First-principles data

According to DFT-PBEsol, SnSiN2 [Ima2] has a directionally averaged hole effective mass (harmonic mean) of 0.502 m_e and a largest normal-mode wavenumber at the simulation cell's Brillouin-zone center of 896.5 cm⁻¹.